According to r2SCAN+rVV10, an SnS-type monolayer of SnGeSSe (Ge and S above, Sn and Se below) (uniform polarization reversal at fixed lattice, s is the path length over all atoms) (remark: not checked against measurements) has a metal-atom polar displacement along the armchair axis (s = 0.2 Å) of 0.50 Å, a metal-atom polar displacement along the armchair axis (s = 0.48 Å) of 0.31 Å, a metal-atom polar displacement along the armchair axis (s = 0.72 Å) of 0.16 Å, a metal-atom polar displacement along the armchair axis (s = 0.93 Å) of 0.05 Å, a metal-atom polar displacement along the armchair axis (s = 1.16 Å) of -0.11 Å and a metal-atom polar displacement along the armchair axis (s = 1.37 Å) of -0.27 Å.